With PBE with spin-orbit coupling in second variation, we obtain for the sodium iron bismuth arsenide Na4FeBi4As (space group I4/mmm) a PBE magnetic anisotropy constant K of 0.38 MJ/m³, a MAE per magnetic atom (PBE) of 0.638 meV and a GGA-PBE orbital moment μ_L of the atom with the largest local moment of 0.050 μ_B.
With PBE with spin-orbit coupling in second variation, we obtain for Ca2MnRuGe2 (space group P4/nmm) a PBE magnetic anisotropy constant K of 0.22 MJ/m³, a MAE per magnetic atom (PBE) of 0.170 meV and a GGA-PBE orbital moment μ_L of the atom with the largest local moment of 0.018 μ_B.
Calculations on the Mn-Ni-Pt-Ga compound Mn4Ni4PtGa (space group R-3m) with PBE with spin-orbit coupling in second variation yield a PBE magnetic anisotropy constant K of -1.83 MJ/m³, a MAE per magnetic atom (PBE) of -0.163 meV and a GGA-PBE orbital moment μ_L of the atom with the largest local moment of 0.018 μ_B.
With PBE with spin-orbit coupling in second variation, we obtain for the rubidium rhenium fluoride RbReF5 (space group C2/m) a PBE magnetic anisotropy constant K of 32.59 MJ/m³, a MAE per magnetic atom (PBE) of 22.637 meV and a GGA-PBE orbital moment μ_L of the atom with the largest local moment of -0.291 μ_B.